Simulation summary

According to r²SCAN+U+rVV10, BiNi2TiO6 in P1 has a formation energy of -1.79 eV per atom.

According to DFT (r2SCAN), LiBe$_{3}$O$_{2}$(BO$_{3}$) in P2$_{1}$ has a crystal density of 2.80 g/cm^3, a decomposition energy (negative if stable) of 81 meV per atom and a cohesive energy per atom of 6.07 eV per atom.

At the DFT (r2SCAN) level, Ge$_{3}$O$_{5}$ in Pmn2$_{1}$ shows a crystal density of 5.58 g/cm^3, a decomposition energy (negative if stable) of 54 meV per atom and a cohesive energy per atom of 4.88 eV per atom.

According to DFT (r2SCAN), Mn$_{2}$Ni$_{3}$Ga in P$\bar{3}$m1 has a volume of 12.0 Å^3/atom.

According to hybrid DFT (HSE06), K$_{2}$TlBi$_{2}$F$_{10}$ in Pmmm has a calculated energy gap of 2.61 eV.

At the r²SCAN+U level, Ca(VO)$_{2}$(PO$_{4}$)$_{2}$ in Fdd2 shows a calculated energy gap of 1.69 eV.

According to r²SCAN+rVV10, AlCrGeSe$_{5}$ in Cm has a volume of 24.2 Å^3/atom.

At the r²SCAN+U level, K$_{2}$Na$_{4}$Co$_{2}$O$_{5}$ in P4$_{2}$/mnm shows a magnetic moment of 0.00 μB per atom.

As measured, Li2O (Fm-3m) has a Young's modulus of 140 GPa (ceramic). At the DFT (r2SCAN) level, dilithium oxide in P$\bar{3}$ shows a rigidity modulus of 57 GPa and an elastic modulus (E) of 140 GPa.

Experimentally, Cu2CdSnS4 (I-42m) has a band gap of 1.29 eV (stannite, direct). At the hybrid DFT (HSE06) level, stannite Cu2CdSnS4 in I-42m shows a calculated minimum direct band gap of 1.09 eV.

According to DFT (r2SCAN), Ge3WN4 in P1 has a magnetic moment of 0.00 μB per atom.

At the DFT (r2SCAN) level, a (10$\bar{1}$1)-oriented surface of Sc$_{3}$Co$_{3}$GaGe$_{2}$ in P$\bar{6}$2m shows a surface energy γ of 1.80 J/m².

According to DFT (r2SCAN), La$_{2}$CoAs$_{4}$ in Pm has a site magnetic moment (max.) of 1.37 Bohr magnetons, a magnetic polarization J of 0.00 T, a magnitude of the spin polarization at the Fermi level of 0.00 % and an energy change from FM to the most stable non-FM ordering of -30 meV per magnetic atom.

At the r²SCAN+rVV10 level, ordered Bi$_{2}$Te$_{0.5}$S$_{2.5}$ in Cmc2$_{1}$ shows a magnetic moment of 0.00 μB per atom.

According to r²SCAN+rVV10, NaZnBi in P6$_{3}$mc has a crystal density of 6.86 g/cm^3, a decomposition energy (negative if stable) of -9 meV per atom, a cohesive energy per atom of 2.06 eV per atom and a density of states at the Fermi energy of 0.02 per eV per atom.

At the r²SCAN+rVV10 level, Cu$_{18}$Zn$_{2}$O$_{15}$ in C2 shows a rigidity modulus of 21 GPa and an elastic modulus (E) of 59 GPa.

At the DFT (r2SCAN) level, ZrFeAl$_{4}$ in P4/mmm (remark: the magnetic order is undecided) shows a magnetic moment of 0.42 μB per atom.

At the r²SCAN+rVV10 level, the (40-1) surface of Tl6Se2S in C2/m (remark: perhaps lowered by a distortion) shows a surface energy γ of 0.30 J/m².

At the r²SCAN+U+rVV10 level, BiCrGeO$_{5}$ in Pbam shows a site magnetic moment (max.) of 2.40 Bohr magnetons, a magnetic polarization J of 0.00 T and an energy change from FM to the most stable non-FM ordering of -40 meV per magnetic atom.

At the DFT (r2SCAN) level, YTi$_{4}$N$_{5}$ in R$\bar{3}$m shows a crystal density of 5.64 g/cm^3, a decomposition energy (negative if stable) of 81 meV per atom, a cohesive energy per atom of 6.55 eV per atom and a density of states at the Fermi energy of 0.38 per eV per atom.

According to DFT (r2SCAN), BaHgGe$_{2}$O$_{6}$ in P2$_{1}$/c has a formation energy of -1.81 eV per atom.

At the DFT (r2SCAN) level, Si16C16HCl in P3m1 shows a volume of 10.7 Å^3/atom.

According to DFT (r2SCAN), iron orthotantalate in I4$_{1}$/a has a volume of 10.2 Å^3/atom.

At the r²SCAN+U+rVV10 level, CrRuSbO7 in P21 shows a site magnetic moment (max.) of 2.41 Bohr magnetons, a magnetic polarization J of 0.00 T, a magnitude of the spin polarization at the Fermi level of 0.00 % and an energy change from FM to the most stable non-FM ordering of -15 meV per magnetic atom.

At the DFT (r2SCAN) level, MgBO$_{2}$F in Pca2$_{1}$ shows a magnetic moment of 0.00 μB per atom.

According to r²SCAN+U+rVV10, MnFeO$_{2}$(OH) in P$\bar{1}$ has a magnetic moment of 0.00 μB per atom.

At the hybrid DFT (HSE06) level, Ra$_{2}$ThO$_{4}$ in Pbam shows a HSE06 Young's modulus of 95 GPa, a rigidity modulus of 36 GPa, a B of 88 GPa, a minimum shear modulus of 22.3 GPa and a k$_{min}$ of 0.6 W m⁻¹ K⁻¹.

At the DFT (r2SCAN) level, PtAlNbO$_{6}$ in P312 shows a formation energy of -2.14 eV per atom.

At the r²SCAN+rVV10 level, AuSe$_{3}$ in P$\bar{1}$ shows a formation energy of 0.00 eV per atom.

At the DFT (r2SCAN) level, Cd$_{3}$Be$_{2}$O$_{5}$ in Pm shows a magnetic moment of 0.00 μB per atom.

According to r²SCAN+rVV10, YAu$_{3}$O$_{6}$ in Pmmn has a formation energy of -1.16 eV per atom.

According to r²SCAN+rVV10, La$_{4}$BiSbO$_{10}$ in Pnma (no spin) has a calculated energy gap of 3.94 eV.